A defect pair of a germanium-for-silicon substitution and interstitial lithium in quartz (silicon dioxide) [P3_221] (charge +1, atom: O with 1 Si at 1.64 Å, 1 Ge at 1.77 Å and 1 Li at 1.93 Å, 1.8 Å from the defect) was studied in r2SCAN, where its Bader charge of O (ground state) equals -1.49 e and its change in the Bader charge of O (from the perfect crystal) equals 0.14 e.
A defect pair of a carbon-for-oxygen substitution and a tantalum-for-hafnium substitution in ordered Hf0.5Zr0.5O2 [Pc] (polar orthorhombic, layer-by-layer Hf/Zr ordering on (001), defect charge -1, O site (nearest neighbors: 2 Hf at 2.12–2.24 Å, 2 Zr at 2.15–2.26 Å)) was studied in r2SCAN, where its Bader charge of O (one atom 2.2 Å from the defect's centre) equals -1.33 e, its Bader charge of O (mean over 2 atoms 2.3 Å from the defect's centre) equals -1.31 e, its Bader charge of O (one atom 2.5 Å from the defect's centre) equals -1.30 e, its Bader charge of Zr (one atom 2.6 Å from the defect's centre) equals 2.52 e, its Bader charge of Hf (one atom 2.7 Å from the defect's centre) equals 2.57 e and its Bader charge of O (one atom 2.7 Å from the defect's centre) equals -1.33 e.
A defect pair of an yttrium-for-zirconium substitution and the oxygen vacancy in zircon-type ZrSiO4 (q = +1) was studied in r2SCAN, where its Bader charge of O (mean over 2 atoms 3.3 Å from the defect's centre) equals -1.49 e, its Bader charge of O (mean over 2 atoms 3.4 Å from the defect's centre) equals -1.48 e, its Bader charge of Si (one atom 3.5 Å from the defect's centre) equals 3.16 e, its Bader charge of O (one atom 3.6 Å from the defect's centre) equals -1.52 e, its Bader charge of O (one atom 3.9 Å from the defect's centre) equals -1.45 e and its Bader charge of O (one atom 4.5 Å from the defect's centre) equals -1.48 e.
Within r²SCAN on r²SCAN+rVV10 geometries, a surface O atom (bonded to 2 Ga, and to Al of the adsorbate; level with the adsorbate-free surface's top heavy atom) beside reacted AlMe3 (split into C2H6Al (on Ga and O) and CH3 (on Ga)) on pristine (010) facet of β-phase Ga2O3 (adsorption density 0.73 nm⁻²) (remark: the surface is metastable, as it has a lower form; other products may be lower) is found to have a Bader charge of O (ground state) of -1.45 e and a Bader charge of O (with the core hole, counting its charge) of -0.86 e.